DFT results

TaB2F8 (space group C2/m) | r²SCAN+D3(BJ) | density: 4.028 g/cm³ | mean distance to the nearest neighbour: 1.461 Å | lattice constant a: 11.65 Å | lattice constant b: 4.853 Å | lattice constant c: 5.275 Å | β of the conventional cell: 101.4 °
intermetallic V4CrCo3 (space group P4/mmm) | PET-OMat-S (machine-learned potential) | elastic constant C44: 78.65 GPa | Poisson's ratio (Hill average): 0.341 | longitudinal speed of sound in a polycrystal: 6.287 km/s | transverse speed of sound in a polycrystal: 3.087 km/s | elastic Debye temperature: 448.6 K
Na3BrI2 (space group Cm), P1-type ordering | PET-OMat-S (machine-learned potential) | formation energy: -1.43 eV per atom
SeF6 (space group Im-3m), P = 6 GPa | r²SCAN+D3(BJ) | volume: 12.5 Å³ per atom
intermetallic LiZrPdIn (space group P4/nmm), cell parameters taken from LiZrNiIn | DFT-PBEsol | calculated band gap: 0.00 eV
ordered Ba0.5Sr0.5Se0.75Te0.25 (space group I4/mmm), P = 8 GPa | PET-MAD-S 1.6+D3(BJ) (machine-learned potential) | volume: 30.2 Å³ per atom
TiNiCl6 (space group P-31m) | r²SCAN+rVV10 | density: 2.877 g/cm³ | mean distance to the nearest neighbour: 2.349 Å | lattice constant a: 6.073 Å | lattice constant c: 5.769 Å | mean distance from the Ti site to its 6 nearest neighbours: 2.345 Å
intermetallic MnFe3Co3 (space group Fmm2), +1.2% uniaxial strain parallel to [010] | DFT-HSE06 | net magnetic moment: 2.60 μB per atom
LiAsO2 (space group P4/nmm) | rev-vdW-DF2 (remark: without LO-TO splitting) | highest zone-center phonon frequency: 815 cm⁻¹
intermetallic LuPt2Ni (space group P4/mmm) | PBEsol+DMFT | largest lasting moment of a d shell in the paramagnet: 0.358 μB | largest instantaneous moment of a d shell: 1.024 μB | mass enhancement of the quasiparticles: 1.884
LiNbO3-type MgTiO3 (space group R3c), +1.5% uniaxial strain along [1-100] | DFT-HSE06 | calculated band gap: 5.15 eV [experimental value: unstrained MgTiO3 (geikielite, R-3): band gap 3.7 eV]
rocksalt HgO | RPA@r²SCAN (remark: doubtful: it includes the strain energy of another functional's geometry) | energy relative to the Pnma structure: 127.4 meV/atom